First-principles data

[r2SCAN+SOC] ordered Mg0.75Zn0.25La [#123], neutral Zn-on-La antisite defect (14-fold site), 32-atom host supercell: density of states within about 0.4 eV of the Fermi level = 0.968 states/eV per atom